Simulation summary

Q: What does r2SCAN on HSE06 geometries give for lanthanum substituting for hafnium (La_Hf) in monoclinic hafnium oxide (charge +2, spin 3/2, about C1 symmetry, nucleus: Hf with 7 O at 2.00 to 2.31 Å, 7.45 Å from the atom with the most spin) (remark: a lower, rearranged state exists; the isotropic part lacks core polarization)?
A: The isotropic hyperfine coupling constant of ¹⁷⁷Hf is -6.69 MHz and the ¹⁷⁷Hf anisotropic hyperfine parameter b (A∥ = a + 2b) is 0.41 MHz.

Task: estimate the r2SCAN meta-GGA result for Pd at the coincidence interface of Ru(0001) with bcc Ta(110) (1 solute per 0.76 nm², 6:5 surface unit cell match, twist angle 19.5°, Ta strain 0.2% and -1.8%) (remark: this method missed its lab check; an idealized interface, with no sites tried inside the Ta; the conductor would break within itself first).
Answer: Rice-Wang change in work of separation per solute atom, solute on the Ta fracture surface (negative if embrittling) -1.22 eV and change in work of separation per area for cleavage that leaves the solute on tantalum -0.26 J/m²

Q: What does B2GP-PLYP-D3(BJ)//ωB97X-D3(BJ) give for the gas-phase ion-pair formation e⁻ + WOCl4·C4H8O → WOCl4⁻ + C4H8O⁺ + e⁻ (thf: tetrahydrofuran) (remark: not checked against measurements)?
A: The 0 K thermochemical threshold energy is 6.83 eV.

Task: estimate the r2SCAN+rVV10 result for a C atom (in CH3; bonded to 3 H, and to Si of the surface) of reacted CH2 (turned into CH3 (with H from the slab, on Si)) on H/Si(111) (1 ML, one H on each top Si) (coverage 0.87 × 10¹⁴ cm⁻²) (remark: other products may be lower).
Answer: bonded C–H distance 1.09 Å, length of the C-Si bond to the substrate 1.89 Å and vertical distance above the highest heavy atom of the adsorbate-free surface 1.9 Å

Task: estimate the HSE06 hybrid DFT result for a gallium–sodium defect pair (Ga_Si–Na_i) in alpha-quartz silica (P3221) (charge-state-specific ground-state geometry) (remark: not checked against measurements).
Answer: (+/0) CTL above the VBM 0.48 eV, pressure coefficient of the (+1/0) transition level relative to the valence band maximum 34 meV/GPa and d[EC − ε(+1/0)]/dP 71 meV/GPa

Q: What does DD-r2SCAN give for a manganese–tin defect pair (Mn_Ga–Sn_Ga) in GaN (gallium nitride) (net spin moment: 3 μB for charge +2, 4 μB for charge +1) (remark: the pair isn't bound at some charges)?
A: The (2+/+) CTL above the VBM is 0.60 eV and the (2+/+) CTL below the CBM is 3.09 eV.

Task: estimate the r2SCAN ΔSCF on r2SCAN+rVV10 geometries result for a surface Al atom (bonded to 4 O, and to N of the adsorbate; 1.6 Å below the adsorbate-free surface's top heavy atom) beside intact adsorbed pyridine on hydroxylated α-Al2O3(0001) (5.1 terminal OH/nm², 5.1 bridging OH/nm²) (coverage 0.73 × 10¹⁴ cm⁻²) (remark: its calibration, in a metal, may not carry over; a bond of the surface opens).
Answer: Al 2p3/2 BE (vs. E_vac of the adsorbate-free surface, one-point calibration to experiment) 80.17 eV

Q: What does ωB97M-V//ωB97X-D3(BJ) give for gaseous Rh(CO)(thf) (name: carbonyl(tetrahydrofuran)rhodium) (remark: not checked against measurements)?
A: The adiabatic electron affinity (EA_a) is 0.57 eV.